Simulation summary

The removal of one surface atom as H2O(g) on α-cristobalite SiO2(101) with 4.9 single silanols per nm², after adsorbing 2.5 HF per nm² (1.63 nm² cell) was studied in RPBE//r2SCAN+rVV10 (remark: not checked against measurements; an upper bound), where its removal energy (at the easiest site found, with any ligands taken from the surface) equals 0.43 eV.
Within r2SCAN-D4//ωB97X-D3(BJ), the gas-phase dissociation C2F5CH2OH → CF3CF2CH2 + OH (parent molecule: 2,2,3,3,3-pentafluoro-1-propanol) (remark: not checked against measurements) is found to have a bond dissociation energy at 0 K of 3.70 eV.